{"formula": "Cl–Si(100)(2×1) with one Si–Cl bond per dimer atom", "case": "I atom (bonded to Si of the surface) of reacted TiI4 (split into ClI3Ti (with Cl from the slab, with no bond to the surface) and I (on Si)), θ = 0.85 nm⁻²", "xc": "r²SCAN+rVV10", "remark": "other products may be lower", "bond length I-Si (to the surface) [Å]": 2.45, "height above the adsorbate-free surface's top heavy atom [Å]": 0.4}
{"formula": "clean Si-Co-Si trilayer-terminated CoSi₂(111)", "case": "I atom (in I2Si; bonded to Si, and to Co of the surface) of reacted SiI4 (split into I2Si (on Co and Si) and 2 × I (on Co and Si)), θ = 0.91 nm⁻²", "xc": "r²SCAN+rVV10", "remark": "other products may be lower", "bond length I-Si [Å]": 2.74, "bond length I-Co (to the surface) [Å]": 2.63, "height above the adsorbate-free surface's top heavy atom [Å]": 2.1}